DFT results

Compound & Space group & Case & Method & Remark & Result \\
\hline
L12 Ni$_{3}$Sn & - & -2.4% uniaxial strain along [001] & LDA & doubtful: the average over energy may be far from the value at the Fermi level itself, and can even change the other way & DOS within ~0.2 eV of E$_{F}$ 0.671 states/eV per atom \\
Ag$_{3}$Au$_{3}$O$_{4}$ & No. 166 & +1.2% uniaxial strain along [0001] & r2SCAN & - & DOS within ~0.2 eV of E$_{F}$ 0.701 states/eV per atom; total energy per atom referenced to zero strain 0.252 meV per atom; tension-positive uniaxial stress 0.604 GPa \\
Sc$_{2}$C (discandium carbide) & No. 164 & -2.25% biaxial strain in the (0001) plane & rVV10 & - & DOS within ~0.2 eV of E$_{F}$ 0.823 states/eV per atom; average band velocity magnitude at E$_{F}$ 2.034 10⁵ m/s; total energy per atom referenced to zero strain 14.30 meV per atom; direction-averaged in-plane stress σ$_{ip}$ (positive for tension) -5.897 GPa \\
SmCoGa & P4/nmm & - & PBEsol & - & DOS within ~0.2 eV of E$_{F}$ 3.976 states/eV per atom; spin polarization P close to the Fermi level 90.92 %; highest spin moment of any atom 5.494 Bohr magnetons \\
CuAl2-type dichromium boride & - & - & MS-PBEl & - & DOS within ~0.2 eV of E$_{F}$ 0.722 states/eV per atom \\
Hf$_{5}$Fe & No. 12 & - & OFR2 & - & DOS within ~0.2 eV of E$_{F}$ 1.054 states/eV per atom \\
Zr$_{2}$NbB$_{4}$ & No. 71 & - & LDA & - & DOS within ~0.2 eV of E$_{F}$ 0.387 states/eV per atom \\
LaRuPb & No. 129 & - & r2SCAN & - & DOS within ~0.2 eV of E$_{F}$ 0.963 states/eV per atom \\
Sc$_{6}$ZrTi & No. 25 & - & SOGGA11 & - & DOS within ~0.2 eV of E$_{F}$ 1.843 states/eV per atom; spin polarization P close to the Fermi level -6.44 %; highest spin moment of any atom 0.363 Bohr magnetons \\
InTeCl (indium telluride chloride) & No. 12 & on the lattice of RhTeCl & r2SCAN+rVV10 & - & DOS within ~0.2 eV of E$_{F}$ 0.108 states/eV per atom \\
TaNbS$_{8}$ & No. 89 & - & r2SCAN & - & DOS within ~0.2 eV of E$_{F}$ 0.195 states/eV per atom \\
hexagonal tantalum heminitride & No. 162 & +1.5% biaxial strain in the (0001) plane & v2-sregTM & - & DOS within ~0.2 eV of E$_{F}$ 0.349 states/eV per atom \\
La$_{3}$Se$_{2}$S & No. 71 & - & optB88-vdW & - & DOS within ~0.2 eV of E$_{F}$ 0.622 states/eV per atom \\
Hf4ZrBN4 & I4/m & - & SCAN+rVV10 & - & DOS within ~0.2 eV of E$_{F}$ 0.231 states/eV per atom \\
HgInAs & C2/m & on the lattice of HgInSb & r2SCAN & - & DOS within ~0.2 eV of E$_{F}$ 0.344 states/eV per atom \\
TiPt3 & Pmmn & on the lattice of TiAu3 & WC & doubtful: the average over energy may be far from the value at the Fermi level itself, and can even change the other way & DOS within ~0.2 eV of E$_{F}$ 0.564 states/eV per atom \\